Computed values

Q: What does r2SCAN give for CrBe7 (Fm-3m)?
A: The calculated density is 2.78 g/cm^3, the cohesion energy is 3.68 eV atom⁻¹ and the total DOS at the Fermi energy is 0.216 per eV per atom.

Q: What does r2SCAN give for the zirconium beryllium boride Zr2BeB3 (P-6m2)?
A: The calculated density is 5.66 g/cm^3, the decomposition energy ΔEd (compound minus competing phases) is 44 meV/atom, the cohesion energy is 6.45 eV atom⁻¹ and the total DOS at the Fermi energy is 0.27 per eV per atom.

Task: estimate the r2SCAN result for the scandium hafnium nitride Sc3HfN4 (Pm-3m).
Answer: calculated density 6.75 g/cm^3, decomposition energy ΔEd (compound minus competing phases) -1 meV/atom, cohesion energy 6.89 eV atom⁻¹ and total DOS at the Fermi energy 0.13 per eV per atom

Task: estimate the r2SCAN result for Sc3Rh4Al (R-3m).
Answer: calculated density 7.60 g/cm^3, decomposition energy ΔEd (compound minus competing phases) 21 meV/atom, cohesion energy 5.78 eV atom⁻¹ and total DOS at the Fermi energy 0.18 per eV per atom

Task: estimate the r2SCAN result for TlLa2NbMo2O12 (P-1).
Answer: calculated density 5.81 g/cm^3, decomposition energy ΔEd (compound minus competing phases) 4 meV/atom and cohesion energy 6.20 eV atom⁻¹

Q: What does r2SCAN+rVV10 give for the barium indium telluride BaIn2Te4 (Cccm)?
A: The calculated density is 5.51 g/cm^3, the decomposition energy ΔEd (compound minus competing phases) is -56 meV/atom and the cohesion energy is 3.46 eV atom⁻¹.

Q: What does r2SCAN+rVV10 give for CuHgZnAlS4 (I-4)?
A: The calculated density is 5.00 g/cm^3, the decomposition energy ΔEd (compound minus competing phases) is 20 meV/atom and the cohesion energy is 3.58 eV atom⁻¹.

Task: estimate the r2SCAN result for intermetallic ZrNbV3Mo (R3m).
Answer: calculated density 7.38 g/cm^3, decomposition energy ΔEd (compound minus competing phases) 24 meV/atom, cohesion energy 5.33 eV atom⁻¹ and total DOS at the Fermi energy 1.40 per eV per atom